Simulation summary

DFT (r2SCAN) gives a neutral Te vacancy defect (Vac_{Te}) (site 4 of 4) in Mo3 Te8 W1 [P-6m2, hexagonal] (36-atom supercell) a total spin magnetic moment of the cell of 2 μ_B and a highest spin moment of any atom of 0.621 μ_B.
HSEsol gives P substituting for C in CsY2CAs [P4mm] (1 in 6) (remark: doubtful) a total spin magnetic moment of the cell of 1 μ_B.
DFT-LDA gives Ga on the Si site (Ga_{Si}) in willemite-II silicon nitride (1/12 substitution) (remark: doubtful) a total spin magnetic moment of the cell of 1 μ_B.
DFT (PBEsol) predicts that P on the O site (P_{O}) (site 3 of 6) in Ga1 In1 Mg3 O6 [R3m, rhombohedral] (1/18 substitution) has a total spin magnetic moment of the cell of 1 μ_B and a highest spin moment of any atom of 0.317 μ_B.
DFT (r2SCAN) predicts that W substituting for Ta in AlTaO4 [Pbcn] (1 in 8) has a total spin magnetic moment of the cell of 1 μ_B.
DFT-LDA gives Pb on the In site (Pb_{In}) (site 2 of 3) in Al1 In3 N6 Sc2 [Pm, monoclinic] (1/6 substitution) (remark: doubtful) a total spin magnetic moment of the cell of 0.000 μ_B and a highest spin moment of any atom of 0.000 μ_B.
DFT (PBEsol) predicts that Si on the P site (Si_{P}) in H2 K1 O3 P1 Te1 [Cm, monoclinic] (1/4 substitution) has a total spin magnetic moment of the cell of 1 μ_B and a highest spin moment of any atom of 0.176 μ_B.
AM05 gives C on the N site (C_{N}) (site 2 of 2) in Al1 N3 Sc2 [Immm, orthorhombic] (dopant: C, 6.67%) (remark: doubtful) a total spin magnetic moment of the cell of 0.000 μ_B and a highest spin moment of any atom of 0.000 μ_B.